First-principles data

formula  symmetry  case  theory  remark  result
LaGa2Ge2  P-3m1  -  r2SCAN  -  a-axis lattice constant 4.400 Å; unit-cell edge length c 6.803 Å; ρ_calc 6.168 g cm⁻³; mean nearest-neighbour (NN) spacing 2.666 Å; mean separation ⟨d⟩ between germanium and its 4 closest neighbors 2.579 Å
Ni3Pt5Si8Ge8  I4/mmm  -  PBEsol  -  atomic volume 15.9 Å³ per atom
SrLaSi4  I-4m2  (1 0 0)-oriented surface, film thickness 8.7 Å  r2SCAN+SOC  -  D(E) averaged from about 0.2 eV below to about 0.2 eV above EF 0.445 states/eV per atom
CaTi2O4  Cmcm  Cu-on-Ca substitution (Cu_Ca), 1/6 substitution  PET-OMat-S (machine-learned potential)  -  substitution energy 4.23 eV
NbSnPt2S8  C2/m  neutral S vacancy (site 3 of 4), 24-atom cell, from the pure elements  HSE06  doubtful: it includes the strain energy of another functional's geometry  E_form 2.17 eV
VWRhPt  Pmmm  Cu-on-Pt substitution (Cu_Pt), 1/8 substitution  PBEsol  -  D(E) averaged from about 0.4 eV below to about 0.4 eV above EF 0.670 states/eV per atom
AgSnCrSe3  Cmcm  (1 1 0)-oriented surface, film thickness 10.8 Å  vdW-DF2  -  D(E) averaged from about 0.2 eV below to about 0.2 eV above EF 0.203 states/eV per atom; spin polarization near EF 92.59 %; largest local magnetic moment (spin contribution) 2.948 μB
Ir3Co4  I4/mmm  (0 0 1)-oriented surface, film thickness 12.2 Å  r2SCAN  -  mean nearest-neighbour (NN) spacing 2.491 Å; slab thickness between the outermost nuclei 9.679 Å; minimum interatomic distance 2.462 Å
In3Al2PSb4  R3m  (11-20)-oriented surface, film thickness 8.8 Å  HSE06  -  calculated minimum direct band gap 1.613 eV
Fe2Pd8Pt  C2/m  -  LDA+SOC  -  D(E) averaged from about 0.4 eV below to about 0.4 eV above EF 1.073 states/eV per atom; largest local magnetic moment (spin contribution) 3.138 μB; maximum magnitude of the site-projected orbital moment 0.089 μB
Hg3Se2Te  Pmm2  neutral missing Se atom (v_Se) (site 1 of 3), simulation box of 24 atoms  PBE0-1/3  -  calculated largest energy gap near the Fermi level 1.084 eV; calculated energy separation between the highest filled and lowest empty states 1.084 eV
K2Na2ThO4  C2/m  (001) surface, 14.2 Å film  r2SCAN  -  surface energy per unit area 0.33 J/m2
BaGa5  P6/mmm  (11-20)-oriented surface, film thickness 9.1 Å  r2SCAN+SOC  doubtful  D(E) averaged from about 0.2 eV below to about 0.2 eV above EF 0.419 states/eV per atom
CrPd2Au6  C2/m  (1 0 0)-oriented surface, film thickness 11.5 Å  TASK  not the ground state  D(E) averaged from about 0.2 eV below to about 0.2 eV above EF 0.337 states/eV per atom; spin polarization near EF 28.80 %; largest local magnetic moment (spin contribution) 4.005 μB
W5As4  -  (110) film, about 14 Å thick, with Sb for the outermost As  r2SCAN  -  D(E) averaged from about 0.2 eV below to about 0.2 eV above EF 0.473 states/eV per atom
Au3Ag  Cmmm  -  r2SCAN  -  atomic volume 17.4 Å³ per atom